Calculated properties

MgTi2Pd4Zn (R-3m), neutral Zn vacancy, 32-atom cell; HISS; electronic DOS in a window of about ±0.4 eV centered on the Fermi energy 0.594 states/eV per atom
HfSn3S7Te (P3m1, No. 156), In(Hf) center, 1 in every 4 substituted; r²SCAN; electronic DOS in a window of about ±0.4 eV centered on the Fermi energy 0.204 states/eV per atom
Mg4YPt2 (P42/mnm, No. 136), V(Pt)^× center, calculated in a cell of 28 atoms; rev-vdW-DF2; electronic DOS in a window of about ±0.4 eV centered on the Fermi energy 0.519 states/eV per atom
PdAl2 (Fm-3m, No. 225), Sb(Pd) center, 1 in every 16 substituted; r²SCAN (remark: doubtful); electronic DOS in a window of about ±0.4 eV centered on the Fermi energy 0.329 states/eV per atom
Ta6Mo3W2Co (Immm); optB88-vdW; electronic DOS in a window of about ±0.4 eV centered on the Fermi energy 0.666 states/eV per atom
RuNi4Al5 (P4/m), neutral Al vacancy (8-fold site), 30-atom cell; PBEsol; electronic DOS in a window of about ±0.4 eV centered on the Fermi energy 0.470 states/eV per atom
TiPdGe (P31m, No. 157); LDA; electronic DOS in a window of about ±0.4 eV centered on the Fermi energy 0.668 states/eV per atom
Pt8LiCu23 (P4/mmm, No. 123); HISS; electronic DOS in a window of about ±0.4 eV centered on the Fermi energy 0.229 states/eV per atom
Mg2Ir5B2As (P4/mbm, No. 127), As(Mg)^× center, calculated in a cell of 40 atoms; HSE06; electronic DOS in a window of about ±0.4 eV centered on the Fermi energy 0.209 states/eV per atom
Nb3B2 (P4/mbm, No. 127), Pb(Nb) center (12-fold site), x_Pb = 4.17%; GAM; electronic DOS in a window of about ±0.4 eV centered on the Fermi energy 0.314 states/eV per atom
Pd6Au2Ag (C2/m), neutral Au vacancy, 36-atom cell; r2SCAN+SOC; electronic DOS in a window of about ±0.4 eV centered on the Fermi energy 1.169 states/eV per atom
Zr6AuBi2 (P31m, No. 157); AM05; electronic DOS in a window of about ±0.4 eV centered on the Fermi energy 0.762 states/eV per atom
ordered PtSe1.4S0.2Te0.4 (P1, No. 1), dopant pair: middle; LDA; electronic DOS in a window of about ±0.4 eV centered on the Fermi energy 0.302 states/eV per atom
D022 tantalum trialuminide, vanadium-on-tantalum substitution, 1 in every 9 substituted; r2SCAN+SOC; electronic DOS in a window of about ±0.4 eV centered on the Fermi energy 0.172 states/eV per atom
Co2FeSi (Fm-3m, No. 225), Pb(Fe) center, 1 in every 8 substituted; PBEsol; electronic DOS in a window of about ±0.4 eV centered on the Fermi energy 1.007 states/eV per atom; net μ_spin per cell 38.78 μB; largest on-site spin moment 2.737 μB
MnPd9Au2 (P4/mmm, No. 123), Ni(Au) center, 1 in every 8 substituted; r2SCAN+rVV10; electronic DOS in a window of about ±0.4 eV centered on the Fermi energy 0.900 states/eV per atom; spin polarization ratio near the Fermi energy -18.97 %; net μ_spin per cell 27.13 μB; largest on-site spin moment 4.264 μB
FeNi6Ge (P4/mmm); r2SCAN+rVV10; electronic DOS in a window of about ±0.4 eV centered on the Fermi energy 0.568 states/eV per atom; spin polarization ratio near the Fermi energy -46.27 %; largest on-site spin moment 3.255 μB
Hf3S2SeTe3 (Cm, No. 8), V(Te)^× center (site 3 of 3), calculated in a cell of 27 atoms; optB88-vdW; electronic DOS in a window of about ±0.4 eV centered on the Fermi energy 0.378 states/eV per atom
ordered Ge2.5Si4.5C (Pmm2, No. 25), Cu(i)^× center, calculated in a cell of 32 atoms; r2SCAN-L; electronic DOS in a window of about ±0.4 eV centered on the Fermi energy 0.117 states/eV per atom
YV6Sn6 (P6/mmm), Bi substituting for Sn (6-fold site), 1 in 18; PBEsol; electronic DOS in a window of about ±0.4 eV centered on the Fermi energy 0.648 states/eV per atom
AgCu2I4 (P-42m), neutral Cu vacancy, 28-atom cell; GFN1-xTB (tight binding); electronic DOS in a window of about ±0.4 eV centered on the Fermi energy 1.543 states/eV per atom
Pd2AgCu9Sn4 (Pm, No. 6); SG4; electronic DOS in a window of about ±0.4 eV centered on the Fermi energy 0.302 states/eV per atom
FeCo2Al8 (Immm, No. 71); r²SCAN (remark: not the ground state); electronic DOS in a window of about ±0.4 eV centered on the Fermi energy 0.248 states/eV per atom; spin polarization ratio near the Fermi energy 9.71 %; largest on-site spin moment 1.461 μB
MgScZr (P4/nmm, No. 129); HSE06; electronic DOS in a window of about ±0.4 eV centered on the Fermi energy 0.714 states/eV per atom
LaHfNbN3 (P21/m); HSE06; electronic DOS in a window of about ±0.4 eV centered on the Fermi energy 0.250 states/eV per atom
HfTaSe4 (P-3m1, No. 164); HSE06+D3(BJ); electronic DOS in a window of about ±0.4 eV centered on the Fermi energy 0.269 states/eV per atom
Ta2Nb2CN3 (P-3m1, No. 164), O(N) center (next to 6 Ta), x_O = 8.33%; WC; electronic DOS in a window of about ±0.4 eV centered on the Fermi energy 0.350 states/eV per atom
Fe6CoSi (P4/mmm, No. 123), Sb(Si) center, 1 in every 4 substituted; r²SCAN; electronic DOS in a window of about ±0.4 eV centered on the Fermi energy 0.541 states/eV per atom; spin polarization ratio near the Fermi energy -38.49 %; net μ_spin per cell 68.86 μB; largest on-site spin moment 2.717 μB
Ba2Au3Si (Pmm2), neutral C interstitial, 24-atom cell; LDA; electronic DOS in a window of about ±0.4 eV centered on the Fermi energy 0.493 states/eV per atom
Mg3Y3RhPd2 (P31m, No. 157), Mg(i)^× center, calculated in a cell of 27 atoms; HSE06; electronic DOS in a window of about ±0.4 eV centered on the Fermi energy 0.540 states/eV per atom
Mo2GaC MAX phase (P63/mmc), As substituting for Ga, 1 in 8; PBEsol; electronic DOS in a window of about ±0.4 eV centered on the Fermi energy 0.554 states/eV per atom
Ti4Rh3 (R-3, No. 148), C(i)^× center, calculated in a cell of 28 atoms; optB88-vdW; electronic DOS in a window of about ±0.4 eV centered on the Fermi energy 0.999 states/eV per atom